## Mo$_{2}$AsS$_{2}$(0 1 0) slab in P2$_{1}$/m, No. 11, 9.5 Å film
HISS results
workfunction: 4.51 eV

## RuRh$_{2}$(0 0 1) slab in I4/mmm, No. 139, 22.7 Å film
HISS results
workfunction: 4.77 eV

## Fe$_{3}$RhCo$_{2}$(1 1 0) slab in P4/mmm, No. 123, 4.0 Å film
HISS results
workfunction: 4.32 eV

## MnNiP(1 0 0) slab in P4/nmm, No. 129, 8.4 Å film
LDA results
workfunction: 4.58 eV

## Rh2ZnB(1 1 0) surface in Cmcm, 8.4 Å thick film
HSE06 results
workfunction: 4.10 eV

## TiRh$_{2}$Si(1 0 0) slab in I4/mmm, No. 139, 3.9 Å film
PBEsol results
workfunction: 4.22 eV

## NiAs-type AlP in P63/mmc, (11-20) surface, 8.9 Å film
r2SCAN+D4 results
workfunction: 5.57 eV

## Y$_{4}$AgZn(1 0 1) slab in P4/mmm, No. 123, 10.2 Å film
r2SCAN results
workfunction: 2.94 eV